- Mo(110) with no preadsorbed species, band of the antisymmetric Mo-B stretch of B bonded to four Mo (mixed with the antisymmetric stretch of H bonded to B and Mo; one mode per cell) at the reacting site after the step BH3 → BH2* + H*, slab model with a cell area of 1.1 nm²: PBEsol (remark: not checked against measurements; the product may have lower forms) IR intensity per cell from the dynamic dipole normal to the surface 0.0 km/mol
- o-ZrO2 (Pca2_1) anion-doped with S on 3.12% of the anion sublattice, uniform P → −P switching, O through the cation planes via Pbcm, unstressed Zr32O62S2 cell: PBEsol (remark: not checked against measurements) energy barrier to polarisation reversal, ΔEb 92.7 meV per formula unit, energy difference between the reversed and initial states at fixed dopant positions 0.1 meV per formula unit, ferroelectric polarization Ps along c, half of the total reversal 2P_s 58.4 μC cm⁻²
- Ir(CH2CHCH2)(CO)3* → Ir(CH2CHCH)(CO)3* + H* on Ir(111) precovered with 7.4 O/nm², periodic surface cell of 1.61 square nanometres: harmonic transition-state theory on RPBE//rev-vdW-DF2 (remark: the barrier may be far too high, as the path may not begin at the reactant's lowest pose; may be too fast, as any rise to the separated fragments isn't counted) log10 of the unblocked reaction probability per gas-surface encounter at 300 °C (no blocking by the layer) -19.0
- amorphous indium zinc oxide with an atomic In:Zn ratio of 1:3, In atom (bonded to 6 O; 3.59 Å from the defect) at interstitial H (charge -1; as H on metal; nearest metals Zn at 1.6 Å, In at 1.9 Å, Zn at 2.4 Å, Zn at 3.1 Å and Zn at 3.4 Å): r2SCAN (remark: such values missed their lab check, which had only other elements; a learned potential made the glass; usually not the lowest form at this charge) nuclear quadrupole interaction constant C_Q(¹¹⁵In) 77 MHz, asymmetry parameter of the nuclear quadrupole interaction 0.53